Calculated properties

Within r2SCAN meta-GGA, V2ZnSn2 (No. 6) is found to have a formation enthalpy of -0.02 eV per atom.